ordered Sr0.5Ca0.5UO4 (space group P2/m) / GGA-PBEsol / formation enthalpy -3.32 eV/atom
MgLaAgSi2 (space group I-4m2) / r2SCAN+SOC / formation enthalpy -0.51 eV/atom
ordered Cd0.8Hg0.2S0.8Se0.2 (space group Imm2) / GGA-PBEsol / formation enthalpy -0.54 eV/atom
Rh3GeBi2 (space group Cmc21) / HSE (remark: doubtful: it includes the strain energy of another functional's geometry) / formation enthalpy -0.48 eV/atom
Hf4N (space group Cmmm) / r2SCAN+rVV10+SOC / formation enthalpy -0.84 eV/atom
ordered Ba0.75Sr0.25 (space group C2/m) / r2SCAN+D3(BJ)+SOC (remark: doubtful: it includes the strain energy of another functional's geometry) / formation enthalpy 0.03 eV/atom
ordered Cd0.75Hg0.25S (space group Pm) / MS0 (remark: doubtful: it includes the strain energy of another functional's geometry) / formation enthalpy -0.53 eV/atom
InGaAl4P2Sb4 (space group Cm) / optB86b-vdW (remark: doubtful: it includes the strain energy of another functional's geometry) / formation enthalpy -0.23 eV/atom
Cs2Hg2Br2ICl3 (space group Pm) / r²SCAN / formation enthalpy -1.30 eV/atom
AlRu4Nb3 (space group P4/mmm) / r2SCAN+SOC (remark: doubtful: it includes the strain energy of another functional's geometry) / formation enthalpy -0.44 eV/atom
CuAuSrGe2 (space group I-4m2) / r²SCAN / formation enthalpy -0.45 eV/atom
monoclinic Co3Se4 / HSE / formation enthalpy -0.46 eV/atom; vs measured: Co0.75Se (alloy, γ): formation enthalpy -0.423 eV/atom (873 K result recalculated to 298 K with estimated heat capacity, isopiestic vapour pressure)
ordered Hg0.5Zn0.5Se (space group Pna21) / PBEsol+D3(BJ) (remark: doubtful: it includes the strain energy of another functional's geometry) / formation enthalpy -0.34 eV/atom
Mg2OS (space group I-42d) / MACE-MPA-0+D3(BJ) (machine-learned potential) / formation enthalpy -2.08 eV/atom
BiNiO4 (space group I41md) / rMS-RPBEl (remark: doubtful: it includes the strain energy of another functional's geometry) / formation enthalpy -0.57 eV/atom
ordered Zr0.75Ti0.25Se0.5Te1.5 (space group P2/m), ultrathin sheet, 1 layer thick / rev-vdW-DF2 / formation enthalpy -0.86 eV/atom
FeMgF4 (space group C2/c) / r2SCAN+rVV10 (remark: doubtful: it includes the strain energy of another functional's geometry) / formation enthalpy -3.08 eV/atom
Ag2SrTeS (space group Cmcm) / BEEF-vdW / formation enthalpy -0.77 eV/atom
BaIrGeO6 (space group P312) / GGA-PBEsol (remark: not the ground state; doubtful) / formation enthalpy -1.61 eV/atom
Ir5CrTi6 (space group Cmmm) / r²SCAN / formation enthalpy -0.83 eV/atom
ordered Hf0.5Zr0.25Ti0.25N (space group P3m1) / HSE (remark: doubtful: it includes the strain energy of another functional's geometry) / formation enthalpy -1.72 eV/atom
Zr4HfInN4 (space group Cm) / PET-MAD-S 1.6 (machine-learned potential) / formation enthalpy -1.06 eV/atom
ordered Pb3SnTe0.5S1.5Se2 (space group Cm) / LDA (remark: doubtful: it includes the strain energy of another functional's geometry) / formation enthalpy -0.55 eV/atom
MoTaS3Se (space group Cm) / HSE06+D3(BJ) (remark: doubtful: it includes the strain energy of another functional's geometry) / formation enthalpy -1.06 eV/atom
SrMoNiP2 (space group I-4m2) / HSE (remark: doubtful: it includes the strain energy of another functional's geometry) / formation enthalpy -0.82 eV/atom
Sb2STe2 (space group P2/m) / rev-vdW-DF2 / formation enthalpy -0.17 eV/atom
Ir5Mn (space group Cmmm) / SevenNet-l3i5 (machine-learned potential) / formation enthalpy -0.11 eV/atom
MgCd3Zn2Te6 (space group Cm) / GGA-PBEsol / formation enthalpy -0.44 eV/atom
ordered Cs1.5K0.5AgSb0.5As0.5 (space group Pm) / r²SCAN / formation enthalpy -0.49 eV/atom
Ni10TiTa (space group C2/m) / r²SCAN / formation enthalpy -0.23 eV/atom
CoIrMnGe (space group F-43m) / rVV10 (remark: doubtful: it includes the strain energy of another functional's geometry) / formation enthalpy -0.13 eV/atom
ZnCaBaNSb (space group P21/m) / SCAN (remark: doubtful: it includes the strain energy of another functional's geometry) / formation enthalpy -0.90 eV/atom